Calculated properties

[r²SCAN+rVV10] Na4Ag2MnCl8 [Pmmm], neutral Ag vacancy: change of the net moment by a vacancy = -0.31 μB
[r2SCAN] Ni2Ba3O6 [I4/mmm], neutral Va_O: change of the net moment by a vacancy = 3.53 μB
[r2SCAN] TiScN [R-3m], neutral Va_N: change of the net moment by a vacancy = 0.00 μB
[r2SCAN] Ti6In2N7 [P-3m1], neutral Va_Ti: change of the net moment by a vacancy = 0.00 μB
[r²SCAN+rVV10] ThPd2S4 [I4_1/a], neutral Va_S: change of the net moment by a vacancy = 0.00 μB
[r²SCAN+rVV10] BeCd3Te4 [P-43m], neutral Va_Te: change of the net moment by a vacancy = 0.00 μB
[r2SCAN] Hf29CoN40 [C2/m], neutral Va_N: change of the net moment by a vacancy = 1 μB
[r2SCAN] GaPd4Ni2Si5 [Pmn2_1], neutral Va_Ni: change of the net moment by a vacancy = 0.00 μB
[r²SCAN+rVV10] PdNbTe4 [P4/mcc], neutral Va_Nb: change of the net moment by a vacancy = 0.00 μB
[r²SCAN+rVV10] ordered Ba0.2Ca0.8Te [R-3m], neutral Va_Te: change of the net moment by a vacancy = 0.00 μB
[r²SCAN+rVV10] Cd2CuTlS4 [Pmn2_1], neutral Va_Cd: change of the net moment by a vacancy = 0.00 μB
[r²SCAN+rVV10] Mo3MgS4 [P-1], neutral Va_S: change of the net moment by a vacancy = 0.00 μB
[r2SCAN] AlPtNb [P6_3/mmc], neutral Va_Pt: change of the net moment by a vacancy = 0.00 μB
[r2SCAN] NbO5As [Cc], neutral Va_O: change of the net moment by a vacancy = 0.00 μB
[r2SCAN] ScTi5N3 [Pmn21], neutral N vacancy: change of the net moment by a vacancy = 0.00 μB
[r2SCAN] TiMn4N5 [I4/mmm], neutral Va_N: change of the net moment by a vacancy = 0.38 μB
[r2SCAN] Ti25Hf8Si15 [I422], neutral Va_Ti: change of the net moment by a vacancy = 0.00 μB
[r2SCAN] scheelite-type lutetium orthovanadate [I4_1/a], neutral Va_O: change of the net moment by a vacancy = 2 μB
[r2SCAN] Hf3InN5 [Cmcm], neutral Va_N: change of the net moment by a vacancy = 0.00 μB
[r²SCAN+U] Hg4Ti6Ta4O25 [P-1], neutral O vacancy: change of the net moment by a vacancy = 0.00 μB
[r2SCAN] Ag4Ir6O19 [Imm2], neutral O vacancy: change of the net moment by a vacancy = 1.43 μB
[r²SCAN+rVV10] Sr4Bi2Te [I-42d], neutral Te vacancy: change of the net moment by a vacancy = 0.00 μB
[r2SCAN] ScZr5C6 [C2/m], neutral C vacancy: change of the net moment by a vacancy = 0.92 μB
[r²SCAN+rVV10] YCdAsSe [C2/m], neutral Se vacancy: change of the net moment by a vacancy = 0.00 μB
[r2SCAN] Sn2Ca6O [Fm-3m], neutral Va_Ca: change of the net moment by a vacancy = 0.15 μB
[r²SCAN+rVV10] TaCu2RbTe4 [Ama2], neutral Va_Cu: change of the net moment by a vacancy = 0.00 μB
[LDA] Pt5TiSi [P4/mmm], neutral Va_Pt: change of the net moment by a vacancy = 0.00 μB
[r2SCAN] Pd3K2S4 [Fmmm], neutral Va_S: change of the net moment by a vacancy = 0.00 μB
[r2SCAN] Cs2AgTaTe4 [Fddd], neutral Ag vacancy: change of the net moment by a vacancy = 0.00 μB
[r2SCAN] Be49C17N10 [F-43m], neutral Va_N: change of the net moment by a vacancy = 1 μB
[r²SCAN+rVV10] K2ZnSe2 [Ibam], neutral Zn vacancy: change of the net moment by a vacancy = 0.00 μB
[r2SCAN] Mo6Ni3GaN2 [R32], neutral N vacancy: change of the net moment by a vacancy = 0.00 μB